DFT results

Task: estimate the HSE06 hybrid DFT result for Zn_i near the a-Al2O3/a-InGa3Zn2O8 interface (5.8 Å into the amorphous InGa3Zn2O8 from interface 1, bonded to 3 O at charge +2) (remark: one site in one model; shallow levels aren't counted).
Answer: equilibrium charge state over the entire bandgap of amorphous InGa3Zn2O8 2 e